## ZrO2, film with its surfaces parallel to the (100) planes, with a thickness of about 7 Å
HSEsol results
electron affinity (EA): 1.97 eV

## (10-10)-oriented WSiC2 surface (P63mc), film 10.8 angstroms in thickness
DFT-PBE results
D(E) averaged from about 0.2 eV below to about 0.2 eV above EF: 0.305 states/eV per atom

## CSi4 (C2/m), (010) surface, 7.0 Å film
DFT-r2SCAN results
D(E) averaged from about 0.2 eV below to about 0.2 eV above EF: 0.145 states/eV per atom

## ScGaN2 (R-3m)
DFT-r2SCAN results
volume per atom: 10.4 Å³/atom

## InGaSe2 (Pm), sheet, 1 layer
PBE+D3(BJ) results
valence band maximum below the vacuum level: 5.94 eV

## CoAu3 (Pm-3m)
LAK results
remark: not the ground state; doubtful
D(E) averaged from about 0.4 eV below to about 0.4 eV above EF: 0.364 states/eV per atom
spin polarisation of the electronic states near the Fermi level: -23.52 %

## CaHfNP (R3m)
rev-vdW-DF2 results
D(E) averaged from about 0.2 eV below to about 0.2 eV above EF: 0.158 states/eV per atom
mean Fermi speed: 5.483 10⁵ m/s

## TiNbRu2 (P4/mmm)
DFT-r2SCAN results
remark: doubtful
D(E) averaged from about 0.4 eV below to about 0.4 eV above EF: 0.760 states/eV per atom

## Mg3Zn2O5 (Immm)
DFT-PBEsol results
calculated minimum direct energy gap: 2.378 eV

## InGaAlN3 (Imm2), Si_In, substitution level 1/5
DFT-PBEsol results
lattice parameter a: 3.245 Å
lattice parameter b: 3.248 Å
c lattice constant: 13.65 Å
average distance from the dopant site to its 4 nearest neighbors: 1.795 Å
relative variation of the volume per atom: -2.521 %

## Ta2Nb2AsP3 (C2), Ti_Ta (site 2 of 2), substitution level 1/8
PET-MAD-S 1.6 (machine-learned potential) results
energy of substitution: -0.72 eV

## NbSn3S8 (P-3m1)
vdW-DF-C09 results
volume per atom: 21.9 Å³/atom